Simulation summary

α-cristobalite SiO2(101) with 4.9 single silanols per nm², band of the rock of CH3 bonded to Si (the highest in wavenumber of 3 such; 3 modes per cell) at the reacting site before the step O-SiMe3* + AlMe2(OiPr) → O-AlMe(OiPr)* + SiMe4 (earlier: SiMe3(NMe2) binds at O-H and loses NMe2 as HNMe2), 1.6 nm² cell | rev-vdW-DF2 (remark: not checked against measurements) | infrared intensity (per cell, field normal to the surface) 27 km/mol
bare Al(111), band of the symmetric Si-C stretch of CH3 bonded to Si (one mode per cell) at the reacting site before the step SiMe3* → SiMe2* + Me* (earlier: SiMe3(NMe2) dissociates at its bond to NMe2), 1.1 nm² cell | DFT (PBEsol) (remark: not checked against measurements) | infrared intensity (per cell, field normal to the surface) 6.8 km/mol
unsupported orthorhombic GeO2(100) film (α-PbO2 type, Pbcn, 6 cation layers), indexed on a 4.3 × 5.3 × 4.8 Å cell, with 3 H2O taken up on each face per 25 Å² cell | r2SCAN+rVV10 (remark: not checked against measurements; some molecules are loosely bound and turn easily; sensitive to the arrangement of H) | effective coordination number in cation layer 1 (counted from the face with the higher vacuum level) 5.9 | effective coordination number in cation layer 2 (counted from the face with the higher vacuum level) 5.9 | effective coordination number in cation layer 3 (counted from the face with the higher vacuum level) 6.0 | effective coordination number in cation layer 4 (counted from the face with the higher vacuum level) 6.0 | effective coordination number in cation layer 5 (counted from the face with the higher vacuum level) 5.9 | effective coordination number in cation layer 6 (counted from the face with the higher vacuum level) 5.9
C [Fd-3m], Be on C's site next to Sn on C's site, charge 0, atom: C with 3 C at 1.52 to 1.56 Å, 1 Be at 1.66 Å and 1 Sn at 2.30 Å, 1.7 Å from the defect | PBEsol ΔSCF on r2SCAN geometries (remark: such values missed their lab check; one k-point can split like atoms by about 0.3 eV) | core-level C 1s binding-energy shift (relative to the perfect crystal) -1.15 eV
pristine Rh(111) slab, band of the bend of CH bonded to two C and Rh (mixed with the bend of CH bonded to two C and Ru; the 6th highest in wavenumber of 6 such; 4 modes per cell) at the reacting site after the step RuCp2 → Ru(C5H5)* + C5H5*, 1.0 nm² cell | rev-vdW-DF2 (remark: such values missed their lab check in r2SCAN+rVV10; the product may have lower forms) | harmonic wavenumber (intensity-weighted mean) 766 cm-1
SiH3SiH2 adsorbed on Ru/Si-terminated CsCl-type RuSi(110) precovered with 7.2 Cl per nm², 0.97 nm² cell | r2SCAN+rVV10//rev-vdW-DF2 (remark: the same calculation in rev-vdW-DF2 missed its lab check on clean surfaces; the surface itself rearranges; an adsorbate has partly split; a bond is so stretched that an adsorbate may be little more than its pieces; an adsorbed state may be short-lived; the clean surface was searched harder than the layer) | change in adsorption energy from the clean surface (positive if weaker) 1.31 eV
protolytic elimination of HCl from ZrCl2F2 + HF to form ZrClF3 in the gas phase | ωB97M-V//ωB97X-D3(BJ) (remark: this method missed its lab check on transition metals' reaction enthalpies) | reaction enthalpy at 298 K -25.9 kJ/mol | Gibbs energy of reaction at 100 °C and 1 bar -25.7 kJ/mol | Gibbs energy of reaction at 200 °C and 1 bar -25.8 kJ/mol | Gibbs energy of reaction at 300 °C and 1 bar -25.9 kJ/mol | Gibbs energy of reaction at 400 °C and 1 bar -26.0 kJ/mol
AlOs [Pm-3m, cubic], freestanding [110]-oriented nanowire, 1.21 nm in diameter,, 36 atoms per repeat, as Al18Os18 | r2SCAN meta-GGA (remark: not checked against measurements; magnetic here, unlike the bulk, perhaps spuriously) | excess energy over the bulk crystal (0 K) 0.833 eV/atom | excess energy per nominal surface area (0 K) 2.99 J/m²
the first transition state in the aqueous cleavage of the Si-N bond of SiF3-N(CH3)2 (a cluster model of SiCN) by F⁻, 3 further explicit waters, etchant at 1 mol/L, associative path; at this point: Si-F forms | B3LYP-D4/C-PCM | Si-N distance (bond to the leaving group) 1.665 Å | magnitude of the imaginary frequency 42 cm-1 | Si-F distance (forming bond) 2.727 Å | angle between the forming bond and the bond to the leaving group 84 degrees
reaction SiC(CH3)(NCH3)2* → Me-amd* + Si* on Ni/Si-terminated NiSi(010) (axes b < a < c), Me-amd: N,N'-dimethylacetamidinate | rev-vdW-DF2 (remark: not checked against measurements; the surface itself rearranges; a pose that displaces a surface atom is lower) | reaction energy (each species adsorbed separately) -1.08 eV
ordered Hf0.5Zr0.5O2 [Pc, monoclinic], W-Si pair (W_Hf–Si_Hf), polar orthorhombic phase, Hf and Zr in alternate (001) planes, charge +1, spin 1/2, about C1 symmetry, nucleus: O with 1 W at 1.97 Å, 1 Hf at 2.18 Å and 1 Zr at 2.22 Å, 1.97 Å from the atom with the most spin | r2SCAN on HSE06 geometries (remark: in a test radical the isotropic part was over 25% off the all-electron value) | isotropic ¹⁷O hyperfine coupling a -4.86 MHz | axial ¹⁷O hyperfine coupling b (A∥ = a + 2b) -7.77 MHz
Pd ad-cluster of 5 atoms on Ir(111), unreacted with the surface | DFT (PBEsol) (remark: the same calculation in r2SCAN+rVV10 missed its lab check) | energy of the heaped or upright form less the flat-lying form 1.20 eV